{"formula": "Na3SbBr6", "sg": "P21/c", "xc": "r2SCAN+rVV10", "formation energy [eV per atom]": -1.33}
{"formula": "aluminum thiophosphate(100) surface", "sg": "P21/c", "xc": "r2SCAN+rVV10", "semilocal ionisation energy [eV]": 6.49, "semilocal electron affinity [eV]": 3.62}
{"formula": "TaNb38O40", "sg": "P1", "case": "(-111) surface", "xc": "DFT (r2SCAN)", "surface energy [J/m²]": 2.03}
{"formula": "AlReO4", "sg": "C2/m", "xc": "DFT (r2SCAN)", "magnetic moment [μB per atom]": 0.00}
{"formula": "SiTeS", "sg": "P21/c", "xc": "G₀W₀@r2SCAN (with r2SCAN's spin-orbit coupling added)", "calculated least direct gap by G0W0 with spin-orbit coupling [eV]": 3.26, "calculated excess of the least direct gap over the band gap by G0W0 with spin-orbit coupling [eV]": 0.00}
{"formula": "cesium rhodium telluride CsRh48Te8", "sg": "P2/m", "xc": "r2SCAN+rVV10", "formation energy [eV per atom]": -0.08}
{"formula": "BaZn(CN2)2", "sg": "I-42d", "xc": "DFT (r2SCAN)", "density [g/cm³]": 3.86, "energy above competing phases [meV/atom]": -36, "cohesive energy [eV/atom]": 5.32}
{"formula": "strontium cadmium arsenide SrCd2As2", "sg": "P-3m1", "xc": "r2SCAN+rVV10", "formation energy [eV per atom]": -0.78}
{"formula": "CsAs3O6", "sg": "C2/c", "xc": "hybrid DFT (HSE06)", "calculated least direct gap [eV]": 5.10, "density [g/cm³]": 2.82}
{"formula": "LiAlHf2N4", "sg": "Pc", "xc": "DFT (r2SCAN)", "density [g/cm³]": 7.90, "energy above competing phases [meV/atom]": 149, "cohesive energy [eV/atom]": 6.22}
{"formula": "TlAuS2", "sg": "P4bm", "xc": "DFT (r2SCAN)", "formation energy [eV per atom]": -0.25}
{"formula": "SnP3", "sg": "R-3m", "xc": "r2SCAN+rVV10", "magnetic moment [μB per atom]": 0.00}
{"formula": "intermetallic Li2Hg", "sg": "P6/mmm", "xc": "DFT (r2SCAN)", "magnetic moment [μB per atom]": 0.00}
{"formula": "KBa3MgTa3N8(010) surface", "sg": "P21/c", "xc": "DFT (r2SCAN)", "remark": "may be polar", "surface energy [J/m²]": 1.20}
{"formula": "magnesium boride MgB", "sg": "P63/mmc", "case": "face: (0 0 1)", "xc": "DFT (r2SCAN)", "mean surface energy of the equilibrium shape [J/m²]": 0.83, "flatness of the equilibrium shape": 1.09, "elongation of the equilibrium shape": 1, "sphericity of the equilibrium shape": 0.93, "formation energy of a 5 nm particle [eV per atom]": 0.267, "share of the equilibrium shape on {0001} [%]": 21}
{"formula": "magnesium hafnium titanium nitride MgHf4Ti7N12", "sg": "P2/m", "xc": "DFT (r2SCAN)", "density [g/cm³]": 8.35, "cohesive energy [eV/atom]": 6.76, "states at Fermi level [per eV per atom]": 0.354}
{"formula": "tin boride SnB6", "sg": "P-3m1", "xc": "DFT (r2SCAN)", "density [g/cm³]": 3.72, "energy above competing phases [meV/atom]": 76, "cohesive energy [eV/atom]": 5.70, "states at Fermi level [per eV per atom]": 0.00}
{"formula": "Sm6Ge3Se14(10-10) surface", "sg": "P3", "xc": "band alignment in G0W0 (on r2SCAN's bands)", "remark": "4f levels left out", "ionisation energy by G0W0 at the most stable face [eV]": 5.58, "electron affinity by G0W0 [eV]": 3.64}
{"formula": "indium gallium nitride In2GaN3", "sg": "Cc", "xc": "DFT (r2SCAN)", "volume [Å³ per atom]": 14.1}
{"formula": "lithium holmium telluride LiHoTe2", "sg": "R-3m", "xc": "DFT (r2SCAN)", "bulk modulus [GPa]": 35}
{"formula": "Zn2PI", "sg": "Pna21", "case": "Li_Zn", "xc": "derived from HSE06, and from the study of a defect (r2SCAN+rVV10, against HSE06's band edges, with one trapped carrier's self-interaction removed)", "distance of the dopant's acceptor level from the nearer band edge [eV]": 0.76}
{"formula": "TcFeAl2", "sg": "Fm-3m", "case": "(110) surface", "xc": "DFT (r2SCAN)", "surface energy [J/m²]": 1.98}
{"formula": "LiSr4CuSe2F6", "sg": "P-4m2", "xc": "DFT (r2SCAN)", "shear modulus [GPa]": 36, "Young's modulus [GPa]": 90}
{"formula": "ordered InAs0.75P0.25", "sg": "P-43m", "xc": "r2SCAN+rVV10", "calculated band gap [eV]": 0.35}
{"formula": "magnesium tantalum nitride MgTa2N4", "sg": "Cmcm", "case": "(110) surface plane", "xc": "DFT (r2SCAN)", "surface energy [J/m²]": 1.64}
{"formula": "Hf16AgC12S8(0001) surface", "sg": "P-3m1", "xc": "DFT (r2SCAN)", "surface energy [J/m²]": 0.27}
{"formula": "intermetallic La3Mg3Ni2Cu", "sg": "P-62m", "xc": "DFT (r2SCAN)", "density [g/cm³]": 5.46, "cohesive energy [eV/atom]": 3.56, "states at Fermi level [per eV per atom]": 0.702}
{"formula": "Sr2CaWO6", "sg": "P21/c", "case": "(110) surface", "xc": "DFT (r2SCAN)", "surface energy [J/m²]": 1.13}
{"formula": "Ag8PbMg16ZnGa6S32(110) surface", "sg": "P-42m", "xc": "DFT (r2SCAN)", "remark": "may be polar", "surface energy [J/m²]": 0.58}
{"formula": "Li6Zn6SbO4(AsO4)5", "sg": "P1", "xc": "DFT (r2SCAN)", "bulk modulus [GPa]": 76}
{"formula": "Al5As3S3(210) surface", "sg": "Pmc21", "xc": "r2SCAN+rVV10", "surface energy [J/m²]": 0.75}
{"formula": "barium yttrium indium oxide Ba3YIn2O4", "sg": "P21/m", "xc": "DFT (PBEsol)", "magnetic moment [μB per atom]": 0.00}